Computed values

Within a mean-field microkinetic model on optB88-vdW//rev-vdW-DF2 (worse than guessing on published processes), thermal ALD of Ni on Ni(111) from NiCp2, then CH3CH2I, then H2 (doses: 10 Pa for 2 s then 100 Pa for 10 s then 100 Pa for 10 s, with 5 s purges) (remark: this model missed its lab check; the model has no sink for the precursor's carbon, so any that stays limits growth; self-limited growth) is found to have a net Ni loading per cycle at T = 300 °C of 1.6 atoms/nm² and a net Ni loading per cycle at T = 400 °C of 1.7 atoms/nm².